Computed values

Formula  System  Theory  Specific surface energy [J/m2]
scheelite LaNbO4 (001)  8.8 Å thick  PET-OMAD-S (machine-learned potential)  0.38